DFT results

MoSeTe, sheet, parallel bilayer, Te-on-Se stacking by HSE → calculated smallest direct gap 1.333 eV
indium monotelluride (InTe), sheet, parallel-stacked bilayer with Te in the hollow position by r²SCAN → calculated smallest direct gap 1.473 eV
SnS2, sheet by PBEsol+D3(BJ) → calculated smallest direct gap 1.834 eV
platinum dioxide (PtO$_{2}$), sheet, two monolayers stacked with a 180° twist, oxygen above deeper-lying oxygen by HSE06@PBE → calculated smallest direct gap 3.582 eV
GeBi$_{2}$Te$_{4}$, sheet, bilayer, parallel stacking, Te over Te by LDA (remark: doubtful: the gap is so narrow that the bands may be crossed or inverted) → calculated smallest direct gap 0.210 eV
ordered InSe$_{0.5}$S$_{0.5}$, sheet, parallel bilayer, Se-on-S stacking by HSE → calculated smallest direct gap 2.206 eV
GaSe, sheet by r²SCAN → calculated smallest direct gap 2.602 eV
InSbSe$_{2}$Te, sheet by HSE → calculated smallest direct gap 1.545 eV
GST124 (GeSb$_{2}$Te$_{4}$), sheet by HSE → calculated smallest direct gap 0.738 eV
Al2SeS, sheet, two layers, parallel, Se over a hollow by LDA → calculated smallest direct gap 2.430 eV
magnesium chloride (MgCl$_{2}$), sheet, parallel bilayer, Cl-on-Mg stacking by PBE+D4 → calculated smallest direct gap 5.954 eV
SbBiSeTe$_{2}$, sheet, parallel bilayer, Te-on-Se stacking by r²SCAN+rVV10 → calculated smallest direct gap 0.698 eV
MoSTe, sheet by HSE06@PBE → calculated smallest direct gap 1.980 eV
GeBrI, sheet, 2L, θ = 180°, I atop Ge by HSE → calculated smallest direct gap 2.975 eV
cadmium fluoride (CdF$_{2}$), sheet, bilayer, parallel stacking, F over F by LDA → calculated smallest direct gap 3.359 eV
BiSbSe$_{2}$Te, sheet, parallel bilayer, Se-on-Te stacking by HSEsol → calculated smallest direct gap 0.906 eV
platinum disulfide (PtS$_{2}$), sheet, bilayer, parallel stacking, S over S by HSE06@PBE → calculated smallest direct gap 2.258 eV
WS2, sheet, two layers, parallel, S over S by PBE+D3(BJ) → calculated smallest direct gap 1.915 eV
SnZnTe$_{2}$, sheet, parallel bilayer, Te-on-Zn stacking by PBEsol+D3(BJ) → calculated smallest direct gap 0.754 eV
indium monosulfide (InS), sheet, bilayer, one layer rotated by 180°, S directly above S by HSE06@PBE → calculated smallest direct gap 2.330 eV
molybdenum ditelluride (MoTe$_{2}$), sheet, bilayer, one layer rotated by 180°, Te directly above Te by optB86b-vdW → calculated smallest direct gap 1.109 eV
ordered In$_{0.5}$Ga$_{0.5}$Se, sheet, parallel bilayer, Se-on-In stacking by PBE0@PBE → calculated smallest direct gap 2.362 eV
tungsten ditelluride (WTe$_{2}$), sheet by HSE06@PBE → calculated smallest direct gap 1.534 eV
CdSc$_{2}$Se$_{4}$, sheet by r²SCAN+rVV10 → calculated smallest direct gap 1.688 eV